GFN1-xTB (tight binding) gives Al1 Ga6 In1 N8 in Cm an energy of mixing from InGa3N4 and AlGa3N4 in the Cm structure of -12.74 meV/atom.